Calculated properties

Within PBE0-D3(BJ)//ωB97X-D3(BJ), gaseous CFClI (name: chlorofluoroiodomethyl radical) is found to have an adiabatic ionisation potential (AIP) of 7.93 eV.
Within r²SCAN-D4//ωB97X-D3(BJ), gaseous CH2Ph (name: benzyl radical) is found to have an adiabatic ionisation potential (AIP) of 7.35 eV.
gaseous WClBr2 (name: dibromochlorotungsten) was studied in CCSD(T)//ωB97X-D3(BJ) (remark: not checked against measurements; a ground state's spin is unsure), where its adiabatic ionisation potential (AIP) equals 8.06 eV.
Within PBE0-D3(BJ)//ωB97X-D3(BJ), gaseous C6F5 (name: pentafluorophenyl radical) (remark: a ground state's spin is unsure) is found to have an adiabatic ionisation potential (AIP) of 9.52 eV.